Calculated properties

gas-phase ligand-exchange reaction (η5-C5H5)Ni(C3H5) + SiCl(CH3)3 → (η5-C5H5)NiCl + Si(CH2CHCH2)(CH3)3; r²SCAN-D4//ωB97X-D3(BJ) (remark: not checked against measurements); enthalpy barrier at 298 K with respect to the free reactants on the triplet potential energy surface: 159.3 kJ/mol
gas-phase protolysis NiCp2 + CH3C(O)OH → Ni(CH3C(O)O)Cp + CpH; r²SCAN-D4//ωB97X-D3(BJ) (remark: the same calculation in ωB97M-V missed its lab check on activation energies); enthalpy barrier at 298 K with respect to the free reactants on the triplet potential energy surface: 49.3 kJ/mol
gas-phase protolysis NbCp(CO)4 + HCl → NbCl(CO)4 + CpH; r²SCAN-D4//ωB97X-D3(BJ) (remark: the same calculation in ωB97M-V missed its lab check on activation energies; a lower saddle may exist); activation enthalpy at 298 K relative to the separated reactants on the singlet surface: 128.4 kJ/mol
gas-phase protolysis Ru(Me-amd)2(CO)2 + HN(CH3)2 → Ru(N(CH3)2)(Me-amd)(CO)2 + HMe-amd, HMe-amd: N,N'-dimethylacetamidine, Me-amd: N,N'-dimethylacetamidinate; PBE0-D3(BJ)//ωB97X-D3(BJ) (remark: the same calculation in ωB97M-V missed its lab check on activation energies; the saddle lies below the separated products); activation enthalpy at 298 K relative to the separated reactants on the singlet surface: -37.5 kJ/mol